{"formula": "O8 Pd3 Zn2", "sg": "C2/m", "case": "(100) face, 9.4 Å film", "xc": "rMS-RPBEl", "ionization potential [eV]": 6.45}
{"formula": "Hf4ZrSe8Te2", "sg": "P3m1", "case": "neutral Hf vacancy (site 2 of 4), 45-atom cell", "xc": "r2SCAN+D3(BJ)", "density of states within about 0.4 eV of the Fermi level [states/eV per atom]": 0.138}
{"formula": "LiBC", "sg": "P63/mmc", "case": "(11-20) surface, 6.9 Å film", "xc": "revTPSS", "electron affinity [eV]": 3.29}
{"formula": "ZrBi", "sg": "P213", "case": "(001) surface, 5.8 Å film", "xc": "r2SCAN+rVV10+SOC", "density of states within about 0.4 eV of the Fermi level [states/eV per atom]": 0.550}
{"formula": "Fe1 Nb4 P1", "sg": "P4/mcc", "case": "point defect Ta_Nb, 1 in 16", "xc": "DFT-r2SCAN", "substitution energy [eV]": -0.02}
{"formula": "Ga4 Ir1 Pd3 Y2", "sg": "P-4m2", "case": "point defect Pt_Ir, 1 in 4", "xc": "DFT-r2SCAN", "lattice constant a [Å]": 4.162, "lattice constant c [Å]": 10.49, "mean distance from the doped site to its 4 nearest neighbours [Å]": 2.518, "change in volume per atom [%]": 0.114}
{"formula": "Al1 Cd1 Cu1 S3", "sg": "Cm", "case": "(010) face, 7.6 Å film", "xc": "PET-OMAD-S (machine-learned potential)", "surface energy [J/m²]": 0.47}
{"formula": "Fe2HfSi2", "sg": "Pbcm", "xc": "SevenNet-l3i5 (machine-learned potential)", "volume [Å³ per atom]": 13.1}
{"formula": "Ge3 Pt2 W1", "sg": "Pmc2_1", "case": "point defect Pt_Ge× (next to 2 Pt and 4 W), 24-atom cell", "xc": "DFT-r2SCAN", "density of states within about 0.4 eV of the Fermi level [states/eV per atom]": 0.355}
{"formula": "Ti3AlC", "sg": "Cmcm", "case": "Si substituting for C, 1 in 6", "xc": "DFT-HSE06", "remark": "doubtful: it includes the strain energy of another functional's geometry", "substitution energy [eV]": 2.68}
{"formula": "Al1 Cu1 Ir1 Nb1", "sg": "F-43m", "case": "(110) face, 6.5 Å film", "xc": "HLE17", "work function [eV]": 4.90}
{"formula": "SrNiCu2", "sg": "R3m", "xc": "PET-OMat-S (machine-learned potential)", "volume [Å³ per atom]": 19.4}